HSE06 predicts that the (100) surface of NbW8 (I4/mmm) (9.5 Å film) (remark: doubtful: it includes the strain energy of another functional's geometry) has a surface energy of 4.52 J/m².
N12-SX gives the (112̄0) surface of hexagonal Ca₂Cu₂PAs (P6̄m2) (6.1 Å thin film) (remark: doubtful: it includes the strain energy of another functional's geometry) a surface energy of 1.18 J/m².
HSE06 predicts that the (010) surface of AgGaO2 (Pna21) (14.2 Å film) has a surface energy of 1.05 J/m².
SG4 predicts that the (110) surface of tetragonal Sc₃NiZn₂ (P4/mmm) (9.1 Å thin film) (remark: doubtful: it includes the strain energy of another functional's geometry) has a surface energy of 1.48 J/m².
vdW-DF3-opt1 gives the (101̄1) surface of hexagonal Ni₃In₂ (P6₃/mmc) (8.5 Å thin film) (remark: doubtful: it includes the strain energy of another functional's geometry) a surface energy of 1.43 J/m².
LDA gives the (100) surface of Cd2SeTe (Pmn21) (4.5 Å film) a surface energy of 0.37 J/m².
r2SCAN predicts that the (010) surface of monoclinic Ga₂PSb (C2/m) (7.3 Å thin film) has a surface energy of 0.52 J/m².
HSE06 gives the (110) surface of monoclinic Sn₅Te₆ (C2/m) (12.4 Å thin film) (remark: doubtful: it includes the strain energy of another functional's geometry) a surface energy of 0.16 J/m².
CHGNet 0.3.0 (machine-learned potential) gives the (101) surface of tetragonal CsCuF₃ (P4/mbm) (6.7 Å thin film) a surface energy of 0.20 J/m².
HSE06 predicts that the (101̄0) surface of trigonal Ca₂Au₆Sb (P3̄m1) (16.5 Å thin film) (remark: doubtful: it includes the strain energy of another functional's geometry) has a surface energy of 0.81 J/m².
HSE06 predicts that the (001) surface of monoclinic Pd₂Zn₃Al₂ (C2/m) (12.6 Å thin film) (remark: doubtful: it includes the strain energy of another functional's geometry) has a surface energy of 1.68 J/m².
PET-OMAD-S (machine-learned potential) predicts that the (101̄0) surface of rhombohedral La₂AsTe (R3̄m) (11.4 Å thin film) has a surface energy of 0.91 J/m².
HSE12s gives the (111) surface of cubic Ra₂Si (Fm3̄m) (9.3 Å thin film) (remark: doubtful: it includes the strain energy of another functional's geometry) a surface energy of 0.29 J/m².
r2SCAN predicts that the (100) surface of perovskite CdSnO₃ (5.6 Å thin film) has a surface energy of 1.25 J/m².
SevenNet-l3i5 (machine-learned potential) predicts that the (100) surface of MgBeZn2O4 (I-42m) (11.0 Å film) has a surface energy of 2.46 J/m².
MACE-MPA-0 (machine-learned potential) gives the (100) surface of tetragonal YTiIr₂Al (I4̄m2) (4.0 Å thin film) a surface energy of 1.44 J/m².
MACE-MPA-0 (machine-learned potential) predicts that the (100) surface of CaMgP (I4/mmm) (10.2 Å film) has a surface energy of 0.82 J/m².
MACE-MPA-0 (machine-learned potential) gives the (100) surface of tetragonal SrCuZnGe₂ (P4/nmm) (6.4 Å thin film) a surface energy of 0.74 J/m².
PBEsol predicts that the (010) surface of orthorhombic WCo₅Pt₆ (Cmmm) (11.3 Å thin film) has a surface energy of 2.53 J/m².
SCAN+rVV10 predicts that the (100) surface of Ca2AsH (P4/nmm) (10.9 Å film) (remark: doubtful: it includes the strain energy of another functional's geometry) has a surface energy of 0.76 J/m².
PBEsol gives the (101) surface of YPdAs2 (P4/nmm) (11.1 Å film) (remark: doubtful: the cells may differ in a second way, such as a distortion that only some of them made, so their differences needn't come from the stated change) a surface energy of 1.04 J/m².
r2SCAN predicts that the (001) surface of tetragonal Hf₄TaN₄ (I4/m) (9.1 Å thin film) has a surface energy of 1.77 J/m².
r2SCAN+SOC predicts that the (112̄0) surface of trigonal La₃P₂S (P3̄m1) (6.3 Å thin film) has a surface energy of 1.30 J/m².
PET-OMat-S (machine-learned potential) predicts that the (010) surface of HfPtSi2 (Pmn21) (5.7 Å film) has a surface energy of 1.43 J/m².
PET-OMat-S (machine-learned potential) predicts that the (101) surface of tetragonal Ti₄Co₅Cu (P4/mmm) (8.7 Å thin film) has a surface energy of 2.30 J/m².
LDA gives the (001) surface of tetragonal La₂BiTe (I4₁/amd) (9.7 Å thin film) (remark: doubtful: it includes the strain energy of another functional's geometry) a surface energy of 0.58 J/m².
MACE-MPA-0 (machine-learned potential) gives the (100) surface of tetragonal Ba₈La (I4/mmm) (12.6 Å thin film) a surface energy of 0.33 J/m².
PBEsol gives the (100) surface of CuMoO₄-III (13.9 Å thin film) (remark: not the ground state; doubtful) a surface energy of 2.33 J/m².
PET-MAD-S 1.6 (machine-learned potential) gives the (100) surface of orthorhombic Pd₂SnP (Pnma) (13.8 Å thin film) a surface energy of 0.86 J/m².
HSE06 gives the (100) surface of tetragonal Ti₄TaN₄ (I4/m) (13.3 Å thin film) (remark: doubtful: it includes the strain energy of another functional's geometry) a surface energy of 2.42 J/m².
MEAM (force field) gives the (111) surface of cubic PtCu₃ (Pm3̄m) (8.5 Å thin film) a surface energy of 1.37 J/m².
r2SCAN+SOC predicts that the (110) surface of monoclinic Au₃Sn₂Bi₂ (C2/m) (4.0 Å thin film) (remark: doubtful: it includes the strain energy of another functional's geometry) has a surface energy of 0.47 J/m².